## baddeleyite (zirconium oxide), C-Nb pair ($\mathrm{C_{O}}$–$\mathrm{Nb_{Zr}}$), charge 0, spin 1/2, on the O site with 4 Zr at a mean 2.21 Å, about C1 symmetry, nucleus: Nb with 6 O at 1.94 to 2.33 Å and 1 C at 2.01 Å, part of the defect, 2.01 Å from the atom with the most spin
r2SCAN on HSE06 geometries results
remark: this charge is never the stable one
net unpaired spin inside the atomic Voronoi polyhedron: -0.011 electrons

## gallium(III) arsenide (GaAs) (F-43m), periodically ordered alloy containing 1 Se_As per 8 As lattice sites, neutral Ga8As7Se cell of symmetry F-43m, in tension along [111], other stresses relaxed
PBEsol results
true stress at 13.8% elongation: 10.0 GPa
true stress at 15% elongation: 9.92 GPa
true stress at 17.5% elongation: 9.52 GPa

## bond scission in Si$_{3}$H$_{8}$* yielding SiH$_{3}$SiH$_{2}$SiH$_{2}$* + H* on Si-terminated TaSi$_{2}$(10-12) after adsorption of an additional 11.8 Si atoms nm⁻², 1.53 nm² cell
RPBE//rev-vdW-DF2 results
reverse activation barrier from the separately adsorbed products: 1.77 eV
saddle-point energy with respect to the gaseous reactant: 0.92 eV

## In_3/1T-HfS$_{2}$ (monolayer), lowest form found, unreacted with the surface
rev-vdW-DF2 results
remark: the same calculation in r2SCAN+rVV10 missed its lab check; a cluster fell apart in this method
island binding energy per atom with respect to well-separated adatoms (> 0 if bound): -0.15 eV
E$_{b}$ = (E$_{slab}$ + n E$_{atom}$ − E$_{cluster}$/slab)/n: 2.19 eV

## amorphous Ga-Zn oxide (Ga:Zn = 1:1), O atom (bonded to 2 Ga and 1 Zn; 2.75 Å from the defect) at an O vacancy holding two H (charge 0; as two H on metals; the missing O was bonded to 2 Ga and 1 Zn; nearest metals Ga at 1.8 Å, Ga at 2.1 Å, Zn at 2.1 Å, Ga at 3.5 Å and Zn at 3.7 Å)
LAK on r2SCAN geometries results
remark: such values missed their lab check; a learned potential made the glass
electric quadrupole coupling constant C_Q of the O-17 nucleus: 4.16 MHz

## adsorbate-free β-Si$_{3}$N$_{4}$(0001), surface Si atom (bonded to 3 N, and to Cl of the adsorbate; 0.2 Å below the adsorbate-free surface's top heavy atom) beside reacted SiHCl3 (split into Cl2HSi (on N and Si) and Cl (on Si)), coverage 0.67 per nm²
r2SCAN ΔSCF on r2SCAN+rVV10 geometries results
remark: its lab check passed, but had no case like this; the surface is metastable, as it has a lower form; other products may be lower
E$_{B}$(Si 2p3/2) (adsorbate-free surface E$_{vac}$ = 0, calibrated to one experimental line): 107.95 eV
Si 2p3/2 BE shift from the substrate signal: 1.14 eV
Si 2p3/2 initial-state shift vs. the substrate line: 1.11 eV
final-state term of ΔE$_{B}$(Si 2p3/2) relative to the substrate peak: 0.03 eV

## (-111) surface of HfF$_{4}$, reaction Hf(OCH3)3* + F* + CH3OH(g) → Hf(OCH3)4* + HF(g) at a top Hf atom (originally bonded to 6 F), 1.78 nm² cell
rev-vdW-DF2//r2SCAN+rVV10 results
remark: not checked against measurements; a state may be metastable
reaction energy of the ligand's uptake: 0.44 eV

## HfO2 (Pca21), Ti on Hf's site, charge -2, spin 1, about C1 symmetry, nucleus: O with 3 Hf at 2.11 to 2.17 Å and 1 Ti at 2.19 Å, 2.19 Å from the atom with the most spin
HSE06 results
remark: the electron may be partly the host's own
Fermi contact hyperfine coupling a$_{iso}$ of ¹⁷O: 2.17 MHz
electron–nuclear dipolar coupling constant T for ¹⁷O (A∥ = A$_{iso}$ + 2T): 0.50 MHz
quadrupolar coupling constant χ of oxygen-17: -1.41 MHz
asymmetry of the EFG tensor: 0.54
net unpaired spin inside the atomic Voronoi polyhedron: 0.031 electrons
local s-channel spin population (PAW-sphere projection): -0.001 electrons

## corundum (aluminium oxide), substitutional S on the O site ($\mathrm{S_{O}}$), charge +1, spin 1/2, about C2 symmetry, nucleus: O with 4 Al at 1.83 to 1.98 Å, 2.91 Å from the atom with the most spin, mean of 2 alike
PBEsol on HSE06 geometries results
remark: this charge is never the stable one
Fermi contact hyperfine coupling a$_{iso}$ of ¹⁷O: -1.43 MHz
electron–nuclear dipolar coupling constant T for ¹⁷O (A∥ = A$_{iso}$ + 2T): -2.39 MHz
net unpaired spin inside the atomic Voronoi polyhedron: 0.014 electrons

## interstitial In near the interface of amorphous Al2O3 on amorphous InGaZn4O7, 4.6 Å into the amorphous Al2O3 from interface 1, bonded to 5 O at charge +3, bonded to 1 Al + 3 O at charge +1, Fermi level at the VBM of amorphous InGaZn4O7, against tetragonal In
HSE06 results
remark: one site in one model; not converged with the cell's size; a hybrid's energy for a metal is a doubtful reference; not checked against measurements
defect formation energy E$_{f}$ for q = +2: -2.91 eV

## titanium segregated at the Ir(111)∥TiN(001) coincidence interface, one solute atom per 1.02 nm², matched at 16:11 surface cells, rotated by 4.3°, TiN strained by 3.6% and 0.3%
RPBE results
remark: the same calculation in r2SCAN missed its lab check; an idealized interface, with no sites tried inside the TiN
Rice-Wang change in cleavage work per impurity atom (negative when embrittling), impurity left on the TiN side of the cleaved interface: 4.62 eV

## indium gallium zinc oxide (InGaZnO$_{4}$), primary knock-on oxygen atom, layered, Ga/Zn-ordered structure, axes b < a < c, bonded to 2 Ga and 2 Zn, 182-atom cell at 0 K, kicked along [0.54 1 0.46], 52° from pointing at a bonded neighbour, on a line that passes 1.1 Å from the In atom 4.6 Å ahead
r2SCAN molecular dynamics results
remark: this method missed its lab check in oxides; may be off, as a trajectory didn't conserve energy well; may depend on the k-points and the cell's size
E$_{d}$ (any lasting lattice damage): 13.7 eV
threshold displacement energy for Frenkel pair formation (not necessarily involving the struck atom): 13.7 eV